Q: What does r²SCAN give for K2UMoO6(IO3)2 (P21/c)?
A: The ΔE(VB1–VB2) is 0.00 eV.

Q: What does r2SCAN+rVV10 give for Sr2NdPaS6 (P21/c)?
A: The ΔE(VB1–VB2) is 0.00 eV.

Q: What does r²SCAN give for TlIn5S8 (Cm)?
A: The ΔE(VB1–VB2) is 0.01 eV.

Task: estimate the r²SCAN result for Cu2SiSe3 (Cmc21).
Answer: ΔE(VB1–VB2) 0.01 eV

Task: estimate the r²SCAN result for Tb(SeO3)F (P21/m).
Answer: ΔE(VB1–VB2) 0.00 eV

Task: estimate the r2SCAN+rVV10 result for Na4Er3TmSe8 (R-3m).
Answer: ΔE(VB1–VB2) 0.00 eV

Q: What does r²SCAN give for GaSbO4 (gallium antimonate) (P21/c)?
A: The ΔE(VB1–VB2) is 0.48 eV.

Task: estimate the r2SCAN+rVV10 result for KZnSb (P-6m2).
Answer: ΔE(VB1–VB2) 0.00 eV

Task: estimate the r²SCAN result for orthorhombic calcium hafnate (Pnma).
Answer: ΔE(VB1–VB2) 0.00 eV

Task: estimate the r²SCAN result for Na2TlTaO4 (I-42m).
Answer: ΔE(VB1–VB2) 0.76 eV

Task: estimate the r2SCAN+rVV10 result for Rb2AgBiCl6 (I4/m).
Answer: ΔE(VB1–VB2) 0.63 eV

Task: estimate the r²SCAN result for Li2W2O7 (lithium ditungstate) (P-1).
Answer: ΔE(VB1–VB2) 0.01 eV

Task: estimate the r²SCAN result for BaZnSiO4 (barium zinc orthosilicate) (Cm).
Answer: ΔE(VB1–VB2) 0.10 eV

Task: estimate the r2SCAN+rVV10 result for C4H12Cl4Se2Te (P21/c).
Answer: ΔE(VB1–VB2) 0.36 eV

Q: What does r²SCAN give for BaLa2TeO7 (P21/c)?
A: The ΔE(VB1–VB2) is 0.00 eV.

Q: What does r²SCAN give for K2B4O7 (potassium tetraborate) (P-1)?
A: The ΔE(VB1–VB2) is 0.00 eV.

Task: estimate the r²SCAN result for PtF4 (Fdd2).
Answer: ΔE(VB1–VB2) 0.05 eV

Q: What does r2SCAN+rVV10 give for C24H20O4PRe (I-4)?
A: The ΔE(VB1–VB2) is 0.00 eV.

Q: What does r2SCAN+rVV10 give for HgCdS2 (P3m1)?
A: The ΔE(VB1–VB2) is 0.00 eV.

Task: estimate the r2SCAN+rVV10 result for Cs3NaZn2Cl8 (P-3m1).
Answer: ΔE(VB1–VB2) 0.00 eV

Task: estimate the r²SCAN result for Cs2PaF7 (C2/c).
Answer: ΔE(VB1–VB2) 0.01 eV

Task: estimate the r²SCAN result for Sr2InTaO6 (Fm-3m).
Answer: ΔE(VB1–VB2) 0.00 eV

Q: What does r²SCAN give for CsNaPtF6 (P312)?
A: The ΔE(VB1–VB2) is 0.00 eV.

Task: estimate the r²SCAN result for BaLa2F8 (P4/mmm).
Answer: ΔE(VB1–VB2) 0.17 eV